Computed values

At the r2SCAN meta-GGA level, beryllium telluride (F4̄3m) (in shear on (111) along [-1-12], other stresses relaxed) (remark: not checked against measurements) shows an engineering shear strain at peak shear stress of 29.8 %. At the r2SCAN meta-GGA level, tantalum trialuminide (I4/mmm) (D022 structure, in shear on (110) along [1-10], other stresses relaxed) (remark: not checked against measurements; in r2SCAN an instability sets in before the peak) shows an engineering shear strain at peak shear stress of 18.8 %. According to r2SCAN meta-GGA, disilicon dinitride oxide (Cmc2₁) (sinoite structure, axes c < b < a, in shear on (001) along [010], other stresses relaxed) (remark: not checked against measurements) has an engineering shear strain at peak shear stress of 22.8 %. At the r2SCAN meta-GGA level, hafnium diboride (P6/mmm) (AlB2-type structure, in shear on (0001) along [2-1-10], other stresses relaxed) (remark: not checked against measurements) shows an engineering shear strain at peak shear stress of 28 %. According to r2SCAN meta-GGA, tin dioxide (P4₂/mnm) (rutile-type structure, in shear on (110) along [001], other stresses relaxed) (remark: not checked against measurements) has an engineering shear strain at peak shear stress of 28 %.